Computed values

According to DFT (r2SCAN), a Li5Ga4(0001) slab in P-3m1 (remark: on (0001), O next to Li, H to Ga and Li) has an E_a(H2O* dissociation, r2SCAN) of 0.36 eV and a transition-state energy E_TS for dissociative adsorption of H2O (r²SCAN) of -0.279 eV.
According to DFT (r2SCAN), a Pd5Ag2Bi(114) slab in I4/mmm has a workfunction of 4.70 eV.
At the DD-r2SCANH with spin-orbit coupling level, KAgTeS3 in P2_1/c shows a lowest direct band-to-band transition energy minus band gap in DD-r2SCANH of 0.00 eV.
According to r2SCAN+rVV10, PaOs3 in Pm-3m has a formation enthalpy of -0.12 eV atom⁻¹.
At the DFT (r2SCAN) level, Mn5Ga3 in P4/mmm shows a formation enthalpy of -0.19 eV atom⁻¹.
At the DFT (r2SCAN) level, the (110) surface of HfIr in P21/m shows a workfunction of 4.33 eV.
At the r2SCAN+rVV10 level, a HfCd7Sb16(001) slab in I222 shows an E_surf of 0.49 J m-2.
At the DFT (r2SCAN) level, a Ba3Lu4O9(01-12) slab in R32 shows an E_surf of 0.95 J m-2.
At the DFT (r2SCAN) level, the (201) surface of V6OsSi in Pm-3 shows an E_surf of 3.04 J m-2.
At the DFT (r2SCAN) level, Ruddlesden-Popper Sr3Mo2O7 in I4/mmm shows a ρ_calc of 5.79 g/cm3, an energy above the convex hull of competing phases of 0 meV per atom, a cohesive energy of the solid of 5.75 eV atom⁻¹ and a N(E_F) of 0.35 per eV per atom.
According to DFT (r2SCAN), the (10-1) surface of Ni2Co3O8 in C2/m has an E_surf of 1.11 J m-2.
At the r2SCAN+rVV10, harmonic level, ScZr4Te8 in R-3m shows a min. optical phonon freq. at Γ (DFT-r2SCAN, neg. if imag.) of 57 cm-1, a r2SCAN frequency of the highest-lying Γ phonon before the LO-TO correction of 226 cm-1, a minimum r2SCAN phonon frequency at cell-doubling zone-boundary points (negative if imaginary) of -43 cm-1, a wavenumber of the largest imaginary mode at the r²SCAN level (written as negative, 0 if absent) of -43 cm-1 and a max. phonon freq. (r2SCAN) of 227 cm-1.
At the r2SCAN+U level, Mn2Te3O8 in C2/c shows a ρ_calc of 4.99 g/cm3 and an energy above the convex hull of competing phases of -18 meV per atom.
According to r2SCAN+U, Na3MoO4 in Pmn2_1 has a theoretical lowest direct bandgap of 1.54 eV and a theoretical band gap including spin-orbit coupling of 1.44 eV.
At the DD-r2SCANH with spin-orbit coupling level, RbTaWO6 in Imma shows a theoretical VBM–CBM gap of 4.81 eV. In experiments on RbTaWO6 (Fd-3m), the band gap is 3.8 eV (powder).
At the r2SCAN+D4 level, a TaSe3(10-2) slab in P2_1/m shows an E_surf of 0.21 J m-2.